Calculated properties

[PET-OMAD-S (machine-learned potential)] Ge3C (P-4m2): ΔEf = 0.5 eV per atom
[RPA@r2SCAN] VNbC2 (P-6m2, #187): ΔEf = -0.3 eV per atom
[MS0] Pt2CoAl3 (P4/mmm, #123): ΔEf = -0.9 eV per atom
[LDA] RbGaBr6 (P1, #1) (remark: doubtful: it includes the strain energy of another functional's geometry): ΔEf = -1.2 eV per atom
[r2SCAN] Ta3CrMo2Co3Pt3 (P-1, #2) (remark: doubtful): ΔEf = -0.3 eV per atom
[r2SCAN] GeTa3C3Sn (Amm2, #38): ΔEf = 0.3 eV per atom
[PBEsol] Nb3Te4 (P63/m, #176): ΔEf = -0.5 eV per atom
[r2SCAN] YGa4AlP6 (P3m1, #156): ΔEf = -0.6 eV per atom